Relaxed structures from a DFT study of Br on Sb's site in GaAlSb2 (P-4m2)

They can include metastable forms and reference structures, such as a clean host or a free molecule. Learned potentials proposed many of the starting structures, and made any amorphous part.

A periodic cell (Al12BrGa12Sb23, charge +2), relaxed in DD-RSH-CAM:
48
Lattice="-4.3383 -8.6766 -6.1288 4.3383 -8.6766 6.1288 -8.6766 4.3383 6.1288" pbc="T T T"
Al -6.535 -6.505 -2.971
Al -2.146 -6.508 -2.981
Sb -2.219 -13.027 -1.564
Sb -6.48 -8.696 -1.526
Sb -2.202 -8.704 -1.525
Sb -6.474 -4.315 -1.517
Sb -2.196 -4.309 -1.53
Ga -4.356 -12.99 0.021
Ga -4.342 -8.673 0.045
Ga -8.658 -4.364 0.014
Ga -4.332 -4.344 0.045
Sb -8.667 -6.527 1.523
Sb -0.008 -6.508 1.533
Sb -8.735 -2.177 1.513
Sb -4.331 -10.843 1.555
Sb 0.012 -10.785 1.588
Sb -4.323 -6.511 1.558
Sb -4.38 -2.179 1.56
Sb -0.024 -2.235 1.586
Br 0.004 -15.175 1.746
Al -6.53 -10.843 3.032
Al -10.821 -6.5 3.045
Al -2.181 -10.835 3.088
Al -6.508 -6.496 3.055
Al -2.158 -6.505 3.081
Al -6.566 -2.178 3.07
Al -2.218 -2.176 3.082
Sb -6.454 -13.006 4.557
Sb -6.444 -8.69 4.569
Sb -2.161 -8.672 4.599
Sb 2.109 -8.655 4.565
Sb -6.51 -4.345 4.58
Sb -2.161 -4.34 4.592
Sb -6.507 0 4.565
Ga -8.667 -8.33 5.901
Ga -8.676 3.976 5.887
Ga -8.673 -4.309 6.1
Ga -4.338 -4.339 6.107
Ga -8.669 -0.029 6.1
Ga -4.349 0.004 6.103
Ga -4.311 -8.662 6.154
Ga -0.021 -8.707 6.161
Sb 0.074 -6.506 7.637
Sb -4.329 -2.168 7.623
Sb -4.29 -6.489 7.652
Al -6.482 -2.163 9.143
Al -6.447 -6.505 9.176
Al -2.113 -6.521 9.172

A periodic cell (Al12BrGa12Sb23, charge +1, net moment 1 μB), relaxed in DD-RSH-CAM:
48
Lattice="-4.3383 -8.6766 -6.1288 4.3383 -8.6766 6.1288 -8.6766 4.3383 6.1288" pbc="T T T"
Al -6.552 -6.471 -2.935
Al -2.121 -6.485 -2.928
Sb -2.218 -13.059 -1.589
Sb -6.465 -8.7 -1.539
Sb -2.189 -8.726 -1.539
Sb -6.5 -4.297 -1.474
Sb -2.161 -4.297 -1.49
Ga -4.341 -13.008 0.013
Ga -4.328 -8.68 0.031
Ga -8.706 -4.356 0.003
Ga -4.326 -4.331 0.048
Sb -4.322 -10.853 1.54
Sb -8.668 -6.531 1.512
Sb -4.322 -6.513 1.545
Sb -0.002 -6.535 1.514
Sb -8.749 -2.178 1.52
Sb -0.003 -2.181 1.501
Sb 0.014 -10.834 1.564
Sb -4.356 -2.168 1.559
Br 0.003 -14.885 1.927
Al -6.511 -10.901 3.038
Al -10.849 -6.527 3.016
Al -6.506 -6.522 3.05
Al -2.157 -2.185 3.049
Al -2.17 -10.844 3.082
Al -2.151 -6.516 3.074
Al -6.555 -2.188 3.062
Sb -6.484 -13.064 4.548
Sb 2.179 -8.72 4.545
Sb -6.45 -8.723 4.558
Sb -2.146 -8.681 4.603
Sb -6.5 -4.361 4.577
Sb -2.154 -4.343 4.587
Sb -6.508 -0.016 4.57
Ga -8.68 -8.366 5.886
Ga -4.311 -8.676 6.14
Ga 0.044 -8.721 6.106
Ga -8.667 -4.342 6.105
Ga -4.327 -4.347 6.109
Ga -8.65 -0.019 6.137
Ga -4.337 -0.008 6.094
Sb -4.276 -6.512 7.641
Sb 0.098 -6.535 7.613
Sb -4.325 -2.174 7.623
Al -6.493 -2.227 9.147
Al -6.445 -6.533 9.159
Al -2.087 -6.542 9.157
Ga -4.318 -4.378 12.2

A periodic cell (Al12BrGa12Sb23), relaxed in DD-RSH-CAM:
48
Lattice="-4.3383 -8.6766 -6.1288 4.3383 -8.6766 6.1288 -8.6766 4.3383 6.1288" pbc="T T T"
Br -4.333 -6.453 -3.535
Al -2.246 -10.785 -3.144
Al -6.687 -6.495 -2.719
Al -1.987 -6.471 -2.687
Sb -2.176 -13.02 -1.688
Sb -6.538 -8.756 -1.418
Sb -2.108 -8.768 -1.442
Sb -6.56 -4.233 -1.405
Sb -2.128 -4.192 -1.415
Ga -4.257 -13.023 -0.062
Ga -4.308 -8.673 0.037
Ga 0.051 -8.882 0.083
Ga -8.768 -4.313 0.057
Ga -4.341 -4.302 0.068
Ga 0.039 -4.104 0.084
Sb 0.062 -11.277 1.367
Sb -0.037 -6.502 1.394
Sb -0.002 -1.722 1.388
Sb -4.212 -10.88 1.483
Sb -8.704 -6.51 1.537
Sb -4.326 -6.5 1.555
Sb -8.786 -2.128 1.558
Sb -4.359 -2.144 1.603
Al -6.386 -10.863 2.962
Al -2.017 -10.888 3
Al -2.119 -6.513 3.049
Al 2.06 -6.539 2.976
Al -2.09 -2.122 3.013
Al -6.524 -6.495 3.051
Al -6.581 -2.166 3.098
Sb -6.48 -13.006 4.508
Sb -6.474 -8.712 4.499
Sb 2.131 -8.721 4.47
Sb -2.103 -4.317 4.541
Sb -2.109 -8.712 4.555
Sb -6.505 -4.355 4.606
Sb -6.523 0.022 4.605
Ga -8.702 -12.289 5.809
Ga -8.681 -9.464 5.81
Ga -4.319 -8.688 6.059
Ga 0.047 -8.713 6.116
Ga -4.285 -4.324 6.079
Ga -4.394 -0.046 6.197
Sb -4.271 -6.522 7.592
Sb 0.119 -6.511 7.631
Sb -4.34 -2.218 7.699
Al -6.5 -6.567 9.065
Al -2.101 -6.527 9.143

A periodic cell (Al12BrGa12Sb23, charge -1, net moment 1 μB), relaxed in DD-RSH-CAM:
48
Lattice="-4.3383 -8.6766 -6.1288 4.3383 -8.6766 6.1288 -8.6766 4.3383 6.1288" pbc="T T T"
Br -4.34 -6.351 -3.413
Al -2.259 -10.821 -3.137
Al -6.718 -6.495 -2.728
Al -1.964 -6.471 -2.685
Sb -2.122 -13.01 -1.663
Sb -2.103 -8.777 -1.453
Sb -6.541 -8.764 -1.438
Sb -6.578 -4.227 -1.411
Sb -2.092 -4.18 -1.429
Ga -4.236 -13.014 -0.086
Ga -4.309 -8.676 0.024
Ga -8.802 -4.319 0.026
Ga -4.325 -4.296 0.025
Ga 0.047 -8.871 0.097
Ga 0.049 -4.154 0.113
Sb 0.044 -11.221 1.391
Sb -0.006 -6.526 1.434
Sb -0.012 -1.812 1.406
Sb -4.241 -10.879 1.488
Sb -8.709 -6.506 1.531
Sb -4.314 -6.483 1.521
Sb -8.792 -2.127 1.536
Sb -4.365 -2.145 1.579
Al -6.405 -10.867 2.993
Al -2.044 -10.869 3.002
Al -6.504 -6.489 3.023
Al -2.123 -6.519 3.045
Al 2.087 -6.542 3.022
Al -2.105 -2.157 3.012
Al -6.585 -2.163 3.084
Sb -6.541 -13.024 4.516
Sb -6.497 -8.682 4.478
Sb 2.205 -8.726 4.494
Sb -2.122 -8.706 4.567
Sb -6.513 -4.353 4.597
Sb -2.116 -4.332 4.554
Sb -6.526 0.028 4.593
Ga -8.694 -12.299 6.033
Ga -8.652 -9.424 5.964
Ga -4.352 -8.67 6.039
Ga 0.081 -8.719 6.071
Ga -4.297 -4.33 6.09
Ga -4.394 -0.048 6.19
Sb -4.28 -6.524 7.604
Sb 0.123 -6.521 7.595
Sb -4.341 -2.216 7.7
Al -6.514 -6.528 9.075
Al -2.084 -6.509 9.133

A periodic cell (Al12BrGa12Sb23, charge -2), relaxed in DD-RSH-CAM:
48
Lattice="-4.3383 -8.6766 -6.1288 4.3383 -8.6766 6.1288 -8.6766 4.3383 6.1288" pbc="T T T"
Br -4.32 -6.465 -3.4
Al -2.248 -10.731 -3.12
Al -6.586 -6.486 -2.823
Sb -2.201 -13.036 -1.75
Sb -2.109 -8.742 -1.451
Sb -6.605 -8.709 -1.416
Sb -6.613 -4.278 -1.386
Sb -2.125 -4.254 -1.438
Ga -4.321 -8.66 -0.003
Ga -4.338 -4.297 0.032
Ga -8.794 -4.255 0.096
Ga -0.039 -9.107 0.181
Ga -0.073 -3.882 0.192
Sb -0.035 -6.513 1.172
Sb 0.054 -11.494 1.43
Sb -4.238 -10.881 1.449
Sb -0.007 -1.508 1.449
Sb -8.738 -6.501 1.519
Sb -4.346 -6.496 1.545
Sb -8.899 -2.079 1.591
Sb -4.381 -2.135 1.586
Al -6.416 -10.872 2.936
Al 1.994 -6.554 2.88
Al -2.055 -6.506 2.937
Al -2.055 -10.962 3.004
Al -6.553 -6.488 3.045
Al -2.123 -2.049 3.002
Al -6.664 -2.143 3.051
Al -9.382 -2.152 4.329
Sb 2.126 -8.728 4.397
Sb -6.516 -12.99 4.517
Sb -6.507 -8.726 4.484
Sb -2.095 -8.704 4.466
Sb -2.117 -4.309 4.46
Sb -6.619 -4.338 4.591
Sb -6.648 0.034 4.613
Ga -8.745 -12.227 5.834
Ga -8.719 -9.495 5.849
Ga -4.293 -8.74 6.007
Ga 0.052 -4.358 6.022
Ga -4.337 -4.336 5.992
Ga 0.045 -8.719 6.069
Ga -4.476 -0.037 6.165
Sb -4.267 -6.537 7.527
Sb 0.102 -6.516 7.612
Sb -4.366 -2.236 7.645
Al -6.466 -6.655 9.062
Al -2.128 -6.523 9.139

A periodic cell (Al12BrGa12Sb23, charge -3, net moment 1 μB), relaxed in DD-RSH-CAM:
48
Lattice="-4.3383 -8.6766 -6.1288 4.3383 -8.6766 6.1288 -8.6766 4.3383 6.1288" pbc="T T T"
Br -4.304 -6.459 -3.356
Al -2.267 -10.775 -3.117
Al -6.581 -6.487 -2.84
Sb -2.162 -13.036 -1.742
Sb -2.113 -8.756 -1.47
Sb -2.113 -4.246 -1.469
Sb -6.601 -8.715 -1.434
Sb -6.612 -4.272 -1.405
Ga -4.319 -8.667 -0.011
Ga -4.324 -4.285 0.005
Ga -8.812 -4.261 0.056
Ga -0.048 -9.075 0.18
Ga -0.07 -3.914 0.181
Sb -0.019 -6.507 1.184
Sb 0.029 -11.419 1.435
Sb -4.261 -10.88 1.461
Sb -8.741 -6.491 1.519
Sb -4.333 -6.48 1.515
Sb -0.027 -1.594 1.47
Sb -8.897 -2.081 1.558
Sb -4.396 -2.133 1.579
Al 2.005 -6.553 2.897
Al -2.054 -6.505 2.935
Al -6.43 -10.873 2.967
Al -2.067 -10.927 3.008
Al -6.533 -6.492 3.023
Al -2.141 -2.088 3.008
Al -6.683 -2.145 3.057
Al -9.387 -2.161 4.301
Sb 2.161 -8.737 4.384
Sb -6.551 -13.018 4.507
Sb -6.527 -8.701 4.475
Sb -2.106 -8.689 4.48
Sb -2.133 -4.324 4.483
Sb -6.617 -4.347 4.585
Sb -6.633 0.046 4.6
Ga -8.758 -12.248 5.961
Ga -8.708 -9.491 5.97
Ga -4.321 -8.715 5.99
Ga 0.077 -8.73 6.033
Ga -4.347 -4.347 6.015
Ga 0.077 -4.345 6
Ga -4.465 -0.029 6.162
Sb -4.271 -6.54 7.551
Sb 0.133 -6.524 7.571
Sb -4.364 -2.229 7.646
Al -6.497 -6.619 9.059
Al -2.085 -6.514 9.119
